Simulation summary

Task: estimate the AM05 result for rhombohedral HgCoF<sub>2</sub> (R-3m, no. 166) (spins parallel).
Answer: calculated band gap 0.00 eV

Q: What does DFT (LDA) give for triclinic C<sub>14</sub>H<sub>4</sub>S<sub>12</sub> (P-1, no. 2) (-2% biaxial strain in the (001) plane)?
A: The calculated band gap is 0.88 eV.

Task: estimate the TASK result for Hg3CdS4 (P-43m).
Answer: calculated band gap 0.83 eV

Q: What does WC give for tetragonal ZrHgCuAgS<sub>4</sub> (I-4, no. 82)?
A: The calculated band gap is 0.75 eV.

Task: estimate the r2SCAN+rVV10 result for Sn2GeCdSe4 (Pm).
Answer: calculated band gap 0.00 eV

Task: estimate the DFT-HSE06 result for tetragonal CdZnNa<sub>2</sub>As<sub>2</sub> (P-4m2, no. 115).
Answer: calculated band gap 0.68 eV

Task: estimate the vdW-DF result for orthorhombic NiTiSi<sub>4</sub> (F222, no. 22).
Answer: calculated band gap 0.00 eV

Task: estimate the HISS result for orthorhombic Zn<sub>3</sub>Cu<sub>4</sub> (Immm, no. 71) (at 7.5 GPa).
Answer: calculated band gap 0.00 eV

Q: What does DFT-HSE06 give for BaSrHg2P2 (P-3m1)?
A: The calculated band gap is 0.00 eV.

Q: What does DFT (LDA) give for monoclinic C<sub>13</sub>H<sub>10</sub>N<sub>4</sub>Te<sub>5</sub> (C2, no. 5) (-0.75% biaxial strain in the (010) plane)?
A: The calculated band gap is 1.17 eV.

Task: estimate the DFT-HSE06 result for orthorhombic NiIr<sub>2</sub> (Cmmm, no. 65).
Answer: calculated band gap 0.00 eV

Task: estimate the PBEsol+DMFT result for tetragonal WV<sub>3</sub>Ta<sub>4</sub> (P4/mmm, no. 123).
Answer: calculated band gap 0.00 eV

Task: estimate the DFT (LDA) result for Mg4Au8Al3Si (Pm-3m).
Answer: calculated band gap 0.00 eV

Task: estimate the evGW@r2SCAN result for monoclinic Ti<sub>4</sub>PbO<sub>9</sub> (C2, no. 5).
Answer: calculated band gap 5.80 eV

Task: estimate the DFT (LDA) result for orthorhombic calcium orthogermanate (Ama2, no. 40).
Answer: calculated band gap 3.48 eV

Q: What does rev-vdW-DF2 give for GeP2O6F2 (P-3) (on the lattice of SnP2O6F2)?
A: The calculated band gap is 4.36 eV.